Calculated properties

compound  space group  system  theory  result
cubic Mg2Ge3O8  No. 212  -  HSE  computed least direct gap 5.45 eV; computed band gap with spin-orbit coupling 5.40 eV; density 4.68 g/cm³; energy above competing phases 37 meV/atom
Zn2GeSe4  I-42m  (101) surface  the study of adsorption in HSE06 (starting from r2SCAN's structures)  adsorption energy of CO by HSE06 -0.29 eV
orthorhombic AuGeTe  No. 29  -  r2SCAN+rVV10  shear modulus 27 GPa; Young's modulus 73 GPa
Ge2SiO6  Ibam  -  TASK  computed excess of the least direct gap over the band gap in TASK 0.05 eV